| crystal | case | functional | remark | Q_Bader of W (ground state) [e] | final-state Bader charge of W, including the core-hole charge [e] | spread of the W 4f7/2 initial-state shifts across like atoms (highest minus lowest) [eV] |
|---|---|---|---|---|---|---|
| adsorbate-free W(110) | surface W atom (bonded to 10 W, and to I of the adsorbate; level with the adsorbate-free surface's top heavy atom; one of 3 alike) beside reacted EtI (split into C2H5 (on W) and I (on W)), adsorbed at an areal density of 0.88/nm² | r2SCAN on r2SCAN+rVV10 geometries | other products may be lower | 0.04 | -0.54 | 0.06 |